Simulation summary

CrC4 in Pnnm (on the lattice of CrB4) was studied in PBEsol, where its average DOS within approximately ±0.4 eV of the Fermi level equals 0.399 states/eV per atom and its max. Γ phonon freq. (computed cell) equals 1433 cm⁻¹.

NbVAl in Imma was studied in LDA (VWN), where its average DOS within approximately ±0.4 eV of the Fermi level equals 0.917 states/eV per atom.

Within WC, NiLaCa2Sr in #123 is found to have an average DOS within approximately ±0.4 eV of the Fermi level of 0.937 states/eV per atom.

Within vdW-DF3-opt1, AuRu2Y3 in #123 is found to have an average DOS within approximately ±0.4 eV of the Fermi level of 0.506 states/eV per atom.